Simulation summary

formula; space group; method; remark; mean electronic relative permittivity
Al₄As₃Sb; Amm2; DFT-PBE; doubtful; 10.53